Calculated properties

- ordered Ga$_{0.75}$Al$_{0.25}$P$_{0.75}$As$_{0.25}$(100) [Pmm2, No. 25], 9.7 Å film: WC electron affinity 4.39 eV
- ordered Mg$_{0.25}$Cd$_{0.25}$Zn$_{0.5}$Se$_{0.5}$S$_{0.5}$ [Cm, No. 8]: DFT (PBEsol) hole mass (harmonic mean over directions) 0.397 m_e, energy of mixing from MgCdZn2S4 and MgCdZn2Se4 in the R3m structure 5.345 meV/atom
- TiAl7 [C2/m], neutral Al vacancy (site 2 of 4), 32-atom cell, Al-rich: hybrid DFT (HSE06) (remark: doubtful: it includes the strain energy of another functional's geometry) defect formation energy 0.66 eV
- B19 TiPt [Pmma], (110) surface, 4.7 Å film: hybrid DFT (HSE06) work function 4.58 eV
- ordered In$_{0.125}$Ga$_{0.75}$Al$_{0.125}$N [F$\bar{4}$3m, No. 216], neutral native N interstitial (N$_{\mathrm{i}}$), 32-atom cell, from the pure elements: DFT (PBEsol) defect formation energy 4.09 eV
- Mn$_6$MgP$_4$ [P$\bar{6}$m2, No. 187], neutral P monovacancy (V$_{\mathrm{P}}$) (9-fold site), 33-atom cell: DFT (r2SCAN) mean outward shift of the defect site's first shell of neighbours -0.074 Å, largest shift of a host atom 0.179 Å
- Ga$_3$Pt$_4$Y$_2$Si [C222, No. 21], Pb on the Ga site (Pb$_{\mathrm{Ga}}$) (4-fold site), 1 in 9: hybrid DFT (HSE06) density of states within about 0.4 eV of the Fermi level 0.320 states/eV per atom
- Pb$_7$S$_2$Se$_3$Te$_2$ [P$\bar{1}$, No. 2], O on the Se site (O$_{\mathrm{Se}}$) (site 1 of 2), 1 in 6: hybrid DFT (HSE06) substitution energy -0.13 eV
- ZrGeO$_4$(010) [P2$_1$/c, No. 14], 4.7 Å film: DFT (PBEsol) electron affinity 4.65 eV
- Ga$_3$Ca$_5$ [Fmmm, No. 69], Sr on the Ca site (Sr$_{\mathrm{Ca}}$) (4-fold site), 1 in 20: hybrid DFT (HSE06) density of states within about 0.4 eV of the Fermi level 0.544 states/eV per atom
- CoLaBN(100) [P4/nmm, No. 129], 16.6 Å film: DFT (PBEsol) density of states within about 0.2 eV of the Fermi level 0.282 states/eV per atom
- Zn$_2$MgS$_2$Te(100) [Imm2, No. 44], 8.0 Å film: TASK ionization energy 5.45 eV
- Fe2Ir [Cmcm], (001) surface, 6.0 Å film: DFT (PBEsol) (remark: not the ground state; doubtful) work function 5.09 eV
- CrV$_8$(101) [I4/mmm, No. 139], 11.1 Å film: hybrid DFT (HSE06) (remark: doubtful: it includes the strain energy of another functional's geometry) surface energy 2.77 J/m2
- ZrY$_4$Si$_3$ [P$\bar{3}$1m, No. 162], vanadium on the Zr site, 1 in 4: DFT-LDA (remark: doubtful: it includes the strain energy of another functional's geometry) substitution energy 0.97 eV
- InCuPtMg [F$\bar{4}$3m, No. 216]: r2SCAN-L (remark: doubtful: it includes the strain energy of another functional's geometry) energy of formation -0.42 eV/atom
- ZnIrMnTi, (110) surface slab, about 8 Å thick, with Ta for the outermost Ti: hybrid DFT (HSE06) density of states within about 0.2 eV of the Fermi level 0.232 states/eV per atom, spin polarisation near the Fermi level 62.89 %, largest spin moment on one atom 4.157 μB
- Au$_2$Yb(110) [I4/mmm, No. 139], 7.8 Å film: DFT (r2SCAN) surface energy 0.80 J/m2
- Bi$_2$Pd$_4$Ca [P4$_2$/mnm, No. 136], Hf on the Ca site (Hf$_{\mathrm{Ca}}$), 1 in 4: DFT (PBEsol) substitution energy 1.20 eV
- Ni$_3$ErSi$_2$ [P6/mmm, No. 191]: hybrid DFT (HSE06) (remark: doubtful: the cells may be in different spin or electronic states, so their differences needn't come from the stated change) volume 13.8 Å³/atom
- GaPd$_2$Pt$_3$ [C2/m, No. 12]: DFT (PBEsol) energy of formation -0.27 eV/atom
- HfBa$_2$OS$_3$(010) [Immm, No. 71], 5.0 Å film: TM ionization energy 4.70 eV
- BaH$_4$O$_2$Br$_2$ [C2/c, No. 15]: DFT (r2SCAN) volume 16.0 Å³/atom
- Ge3Si11 [Cm]: AM05 (remark: doubtful: it includes the strain energy of another functional's geometry) energy of formation 0.01 eV/atom